Calculated properties

With DFT-r2SCAN, we obtain for Ba on Zr's site in monoclinic ZrO2 (P21/c) (net spin 1 μB at charge -1 and 0 μB at charge -2) (remark: one charge is never the lowest (negative U); such energies were too low in their lab check) a vertical emission energy if radiative (electron capture at charge -1) of 1.93 eV and a vertical photoionization energy (electron release from charge -2) of 4.11 eV.